DFT results

At the DFT (PBEsol) level, TaNb3BC3 (Cm) (remark: doubtful: the cell and its end members may not have kept one structure) shows a TaNb3B4–TaNb3C4 mixing energy (Cm endmembers as reference) of 456.6 meV/atom.